Calculated properties

GGA-PBEsol run on Li2SrSe2 in P-3m1, (11-20) surface, 10.7 Å film finished: ionization potential = 4.8 eV
HSE12s run on Fe1 Ge1 Sc1 in No. 129, neutral Sc vacancy defect, 24-atom simulation cell finished: density of states within about 0.4 eV of the Fermi level = 0.321 states/eV per atom, spin polarisation near the Fermi level = -42.01 %, net spin moment of the cell = 24.05 μB, largest spin moment on one atom = 3.411 μB
GGA-PBEsol run on Bi3 S3 Se1(010) surface in No. 11, 5.7 Å thick film finished: density of states within about 0.2 eV of the Fermi level = 0.341 states/eV per atom
DFT-LDA run on Ge2 Sn2 Sr1(11-20) surface in No. 164, 9.6 Å thick film (remark: doubtful: it includes the strain energy of another functional's geometry) finished: surface energy = 0.7 J/m2
r²SCAN run on As1 Ga8 P7 in No. 156, neutral Ga vacancy defect (site 2 of 8), 48-atom cell, chemical potentials of the pure elements (remark: doubtful) finished: formation energy = 4.8 eV
r²SCAN run on Nb7Mo in I4/mmm, (100) surface, 6.9 Å film (remark: doubtful) finished: density of states within about 0.2 eV of the Fermi level = 1.266 states/eV per atom
EV93 run on In1 Ir4 Tl1 U4 in No. 83 finished: magnetic moment = 0.6 μB/atom
r²SCAN run on S1 Si1 Y2 in No. 141, neutral Y vacancy defect, 32-atom cell, chemical potentials of the pure elements finished: formation energy = 5.4 eV
GGA-PBEsol run on Bi1 Mn1 Se3(010) surface in No. 11, 5.5 Å thick film finished: density of states within about 0.2 eV of the Fermi level = 0.417 states/eV per atom, spin polarisation near the Fermi level = -5.62 %, largest spin moment on one atom = 3.188 μB
SevenNet-0 (machine-learned potential) run on tetragonal SrHfO3 in I4/mcm, H substituting for O (6-fold site), 1 in 18 finished: substitution energy = 5.6 eV
SevenNet-l3i5 (machine-learned potential) run on Zr3Nb2CN4 in Cm, neutral Zr vacancy (site 2 of 3), 30-atom cell, from the pure elements finished: formation energy = 2.5 eV
r²SCAN run on Pb5S2Te3 in R-3m, Al substituting for Pb (site 1 of 3), 1 in 20 finished: calculated widest gap near the Fermi level = 0.642 eV, calculated gap between filled and empty levels = 0.000 eV